DFT results

freestanding (100)-oriented ZrO2 thin film 6 cation layers thick, cut from the ferroelectric orthorhombic Pca2_1 phase, P ∥ c, 2 HF(ads) per face, 26 Å² cell
functional: HSE06 on r2SCAN+rVV10 geometries
remark: not checked against measurements; sensitive to the arrangement of H
vacuum-level difference ΔE_vac between the two sides (absolute value): 0.00 eV
IP − IP_bare (each from the bulk valence band edge and averaged over both faces): -0.12 eV

T-phase (P42/nmc) HfO2 (110) film with 6 layers of metal ions and vacuum on both sides, top and bottom surfaces each with 2 O swapped for as many NH per 26 Å², Miller indices of the 3.6 × 3.6 × 5.2 Å cell
functional: r2SCAN on r2SCAN+rVV10 geometries
remark: not checked against measurements; it may have no barrier to the lower form; sensitive to the arrangement of H; only metastable
vacuum-level difference ΔE_vac between the two sides (absolute value): 0.00 eV

substrate-free Hf0.5Zr0.5O2 film 5 cation layers thick, cut parallel to the (111) plane of the monoclinic P21/c crystal, layer-by-layer Hf/Zr alternation, 2 O-to-NH substitution(s) per surface in a 49 Å² cell
functional: r2SCAN+rVV10
remark: not checked against measurements; sensitive to the arrangement of H
vacuum-level difference ΔE_vac between the two sides (absolute value): 0.02 eV
IP − IP_bare (each from the bulk valence band edge and averaged over both faces): -0.97 eV